| Crystal | System | Theory | Remark | Isotropic hyperfine constant a$_{iso}$ of ¹³⁹La [MHz] | Anisotropic HF constant b of ¹³⁹La (defined by A∥ = a + 2b) [MHz] |
|---|---|---|---|---|---|
| hexagonal La$_2$O$_3$ | La-site vacancy (V$_\text{La}$), charge 0, spin 1/2, about C1 symmetry, nucleus: La with 7 O at 2.27 to 2.86 Å, 3.35 Å from the atom with the most spin | HSE06 | a lower, rearranged state exists; the state is in doubt; the isotropic part lacks core polarization | 9.98 | 9.89 |